Q: What does r2SCAN give for Y3SbO3 in C2/m?
A: The static dielectric constant κ is 24.5.

Q: What does HSE06 give for PrPdP in P63/mmc?
A: The intrinsic S at T = 300 K (DOS scattering model) is 20 uV/K, the intrinsic S at T = 600 K (DOS scattering model) is 41 uV/K and the intrinsic S at T = 900 K (DOS scattering model) is 55 uV/K.

Task: estimate the r2SCAN+U result for MgMnGe2O6 in C2/c (at 300 K).
Answer: 3rd-order/2nd-order force ratio in percent for thermal displacements with classical statistics 15, percent of heat-carrying phonon scattering due to four-phonon processes 4 and coherence contribution to lattice thermal conductivity in percent 6

Task: estimate the r2SCAN result for TaScSi2O8 in I-4m2 (for T = 600 K).
Answer: frequency at 50% cumulative lattice thermal conductivity 94 1/cm and frequency at 90% cumulative lattice thermal conductivity 345 1/cm